{"compound": "PbMnBO4", "space_group": "Pnma", "system": "temperature: 300", "method": "Boltzmann equation in PET-OMat, on a structure that the potential relaxed and DFT didn't", "average phonon thermal conductivity at 300 K from Boltzmann transport with an ML potential [W/(m K)]": 2.47, "κ_ph at 300 K along the most thermally conductive direction, from the BTE using a machine learning potential (MLP) [W/(m K)]": 2.79, "MLIP-BTE phonon thermal conductivity at 300 K, minimised over all directions [W/(m K)]": 1.89, "ratio of largest to smallest principal lattice thermal conductivity at 300 K from the phonon Boltzmann equation with a machine-learnt potential": 1.48, "MLIP-BTE average κ_lat at 300 K with no isotope scattering [W/(m K)]": 2.52, "mode-averaged relative phonon linewidth ⟨Γ/ω⟩ (MLFF + BTE, 300 K) [%]": 2.53}
{"compound": "Ga1 Ge3 P1 S6", "space_group": "#160", "method": "HSEsol", "calculated E_g^dir [eV]": 1.99, "mass per unit volume [g/cm³]": 3.13, "decomposition energy (negative if stable) [meV atom⁻¹]": 57}
{"compound": "O18 Rh11 V1", "space_group": "#143", "method": "r2SCAN+U", "bulk modulus [GPa]": 249}
{"compound": "Au1 Ga1 Ti1", "space_group": "#216", "method": "DFT-r2SCAN", "mass per unit volume [g/cm³]": 9.44, "decomposition energy (negative if stable) [meV atom⁻¹]": 17, "energy of cohesion [eV/atom]": 4.12}
{"compound": "BaSn3S4", "space_group": "R3", "method": "r2SCAN+rVV10", "mean atomic volume [Å³/atom]": 28.6}
{"compound": "Br3 O1 Ta1", "space_group": "#136", "method": "DFT-r2SCAN", "mean atomic volume [Å³/atom]": 27.7}
{"compound": "Cd1 Mg6 Nb2", "space_group": "#129", "system": "spin-unpolarized", "method": "r2SCAN+rVV10", "calculated electronic band gap [eV]": 0.00}
{"compound": "tetragonal Mo2N", "method": "DFT-r2SCAN", "magnetic moment [μB per atom]": 0.00}
{"compound": "Al1 Li1 N8 Si3 W2", "space_group": "#8", "method": "DFT-r2SCAN", "magnetic moment [μB per atom]": 0.00}
{"compound": "F1 O1 V1", "space_group": "#11", "method": "r2SCAN+U+rVV10", "mass per unit volume [g/cm³]": 4.76, "decomposition energy (negative if stable) [meV atom⁻¹]": 20, "measured": "F1 O1 V1 (rutile, P42/mnm): density 4.41 g/cm³ (X-ray density, X-ray cell)"}
{"compound": "Hf2 In8 O15", "space_group": "#15", "system": "(10-1) face", "method": "DFT-r2SCAN", "specific surface energy [J/m²]": 0.60}
{"compound": "Bi2FeGaO6", "space_group": "R3", "method": "r2SCAN+U", "bulk modulus [GPa]": 113}
{"compound": "antimonselite (Sb2Se3)", "system": "carriers: electrons", "method": "DFT-HSE06", "HSE06 electron effective mass along the lightest direction without SOC [mₑ]": 0.15, "electron effective mass m* along the axis of largest mass (HSE06 hybrid functional, spin-orbit effects excluded) [mₑ]": 5.00, "assured electron density-of-states effective mass (HSE06, without SOC) [mₑ]": 1.28, "HSE06 electron complexity factor without spin-orbit coupling": 6.2, "assured electron Fermi-surface complexity factor N_v*K* from non-SOC HSE06": 6.2, "minimum vertical CB1–CB2 splitting near the conduction band edge (HSE06, no SOC) [eV]": 0.00}
{"compound": "O19 Rb6 Si8", "space_group": "#5", "method": "DFT-r2SCAN", "magnetic moment [μB per atom]": 0.00}
{"compound": "Sc4SbSeBr4", "space_group": "P2/m", "method": "DFT-r2SCAN", "shear modulus [GPa]": 11, "Young's modulus of elasticity [GPa]": 29}
{"compound": "LaCu2P2", "space_group": "I4/mmm", "method": "DFT-r2SCAN", "heat of formation [eV/atom]": -0.83}